At the GGA-PBEsol level, Ga$_2$InO$_6$Sc (#146) shows a bulk modulus K of 198 GPa.
At the GGA-PBEsol level, ordered Si$_{0.625}$Ge$_{0.375}$ (#215) shows a bulk modulus K of 84 GPa.